## cubic Ba₃GeO₅ (P4̄3m)
rigid-ion Morse (force field) results
average volume per atom: 19.9 Å³ per atom

## Zr3HfN2 (Amm2)
DFT-PBEsol results
ΔH_f: -1.37 eV atom⁻¹

## orthorhombic CuAu₅ (Cmmm)
DFT (LDA) results
density of states within about 0.2 eV of the Fermi energy: 0.271 states/eV per atom

## AgIn4 (C2/m)
DFT-PBEsol results
density of states within about 0.2 eV of the Fermi energy: 0.394 states/eV per atom
polarization-averaged intraband plasma energy: 8.972 eV
product of resistivity and electron mean free path, averaged over directions: 8.399 10⁻¹⁶ Ω m²

## cubic NiIn₂ (Fm3̄m)
BLYP results
average volume per atom: 21.7 Å³ per atom

## orthorhombic Al₃GaPAsSb₂ (Amm2)
DFT (LDA) results
average volume per atom: 24.7 Å³ per atom

## tetragonal Al₄NAs₂Sb (I4̄2m), P = 0.5 GPa
DFT-r2SCAN results
average volume per atom: 20.0 Å³ per atom

## hexagonal Ti₆InSn (P6̄m2)
DFT-PBEsol results
lowest optical phonon frequency at Γ (imaginary shown as negative): 89.84 cm^-1
basal-plane resistivity due to electron-phonon scattering at 300 K: 148.8 micro-ohm cm
phonon-limited resistivity along the c axis at 300 K: 54.80 micro-ohm cm
electron-phonon coupling strength λ: 0.424
300 K electron mean free path: 2.622 nm

## rhombohedral Sc₂SeS (R3̄m)
DFT-PBEsol results
average volume per atom: 18.3 Å³ per atom

## LaYMo2N6 (Amm2), -2.25% biaxial strain in the (010) plane
optB88-vdW results
calculated minimum direct band gap: 0.772 eV

## Sn3P4 (P-43m)
DFT-PBEsol results
effective mass of electrons: 0.28 mₑ

## triclinic AuTeH (P1̄)
r2SCAN+D3(BJ) results
density of states within about 0.2 eV of the Fermi energy: 0.101 states/eV per atom

## rhombohedral Mn (R3̄m), P = 5 GPa
SCAN results
density of states within about 0.2 eV of the Fermi energy: 1.227 states/eV per atom
average Fermi velocity: 2.998 10⁵ m/s

## tetragonal Hf₂Ag (I4/mmm)
LAK results
average volume per atom: 21.5 Å³ per atom

## trigonal CoPdSn₂ (P3̄m1)
DFT-PBEsol results
elastic constant C13: 98.62 GPa
elastic constant C33: 218.8 GPa
elastic constant C44: 84.64 GPa
polarization-averaged intraband plasma energy: 6.012 eV
Drude plasma frequency for light polarized in the basal plane: 6.836 eV
intraband plasma frequency ω_p (E ∥ c): 3.870 eV

## monoclinic Y₆P₃TeS₂ (C2/m), [100]–[010] shear strain: +3.38%
WC results
density of states within about 0.4 eV of the Fermi energy: 0.344 states/eV per atom

## rhombohedral SnSe₂ (R3̄m)
HSE06+D3(BJ) results
remark: without LO-TO splitting
highest-frequency Γ mode without LO–TO splitting: 262 cm^-1

## tetragonal Be₂Zn₃S₄Se (I4̄m2)
AM05 results
ΔH_f: -0.78 eV atom⁻¹

## TaS (P-6m2)
PET-OMAD-S (machine-learned potential) results
average volume per atom: 15.0 Å³ per atom

## trigonal NaCaInF₆ (P3)
DFT-r2SCAN results
ΔH_f: -3.33 eV atom⁻¹

## rhombohedral ScZnAlO₄ (R3m)
DFT-r2SCAN results
remark: doubtful: two programs disagree under PBEsol
isotropic average of the lattice thermal conductivity tensor at 300 K: 18.35 W/mK
phonon thermal conductivity along the c-axis at 300 K: 11.36 W/mK

## cubic In₄Co₄BiSb₃ (P4̄3m)
DFT-r2SCAN results
lowest optical phonon frequency at Γ (imaginary shown as negative): 61.26 cm^-1

## triclinic BaAl₂SiSe₆ (P1)
evGW0@PBEsol results
calculated electronic band gap: 3.65 eV

## tetragonal LaPdGe₂Si (I4mm)
r2SCAN+rVV10+SOC results
average volume per atom: 19.4 Å³ per atom

## tetragonal ZrGeTe (P4/nmm)
MACE-MPA-0 (machine-learned potential) results
lowest optical phonon frequency at Γ (imaginary shown as negative): 87.60 cm^-1

## cubic LiSrZrAu (F4̄3m)
WC+SOC results
density of states within about 0.2 eV of the Fermi energy: 1.065 states/eV per atom
average Fermi velocity: 1.798 10⁵ m/s

## tetragonal SnSi₃ (P4̄m2), P = 2 GPa
PBE0 results
calculated minimum direct band gap: 1.706 eV

## trigonal CdSn₂Se₂Te (P3m1), (0001) in-plane biaxial strain of +1.5%
DFT-HSE06 results
calculated electronic band gap: 0.20 eV

## tetragonal NiLiZn₅ (P4/mmm)
MACE-MPA-0 (machine-learned potential) results
lowest optical phonon frequency at Γ (imaginary shown as negative): 46.93 cm^-1

## ScTiW (Imma)
PET-OMat-S (machine-learned potential) results
G_VRH: 27.79 GPa
Young's modulus (Voigt–Reuss–Hill average): 76.59 GPa
Poisson's ratio (Voigt–Reuss–Hill average): 0.378
isotropic aggregate V_P: 4.220 km/s
transverse elastic wave velocity in the polycrystal: 1.868 km/s
Debye temperature derived from elastic moduli: 234.3 K

## Hf2ZnN (R-3m), +1.2% biaxial strain in the (0001) plane
DFT-r2SCAN results
lowest optical phonon frequency at Γ (imaginary shown as negative): 112.1 cm^-1

## hexagonal WSi₂ (P6₂22), -0.5% strain applied along the [11̄00] axis
DFT-PBEsol results
ΔE vs. the undeformed cell: 0.423 meV/atom
tension-positive uniaxial stress: -2.051 GPa